DFT results

When In substituting for one Al atom at a depth of 2.4 Å in Al(111) is calculated with BEEF-vdW on rescaled rev-vdW-DF2 geometries (remark: the same calculation in rev-vdW-DF2 missed its lab check on pure metals), the ΔE_sub (In from InH3(g) − 3/2 H2(g), Al to Al(s)) is -1.15 eV and the segregation energy ΔE_seg referenced to a like site 4.7 Å beneath the surface (negative values favour this site) is -0.05 eV.